Nb5Ge (Cmmm), neutral Nb vacancy (site 1 of 3), 24-atom cell by HSE → density of states within about 0.4 eV of the Fermi level 0.664 states/eV per atom
ScPd₅Sb (No. 123) by LAK → density of states within about 0.4 eV of the Fermi level 0.232 states/eV per atom